Calculated properties

crystal; symmetry; functional; volume [Å³ per atom]
orthorhombic CaNdAlO₄; Cmmm; HSE06; 11.7
triclinic Ag₈In₇CmTe₁₂Se₄; P1; r²SCAN+rVV10; 32.3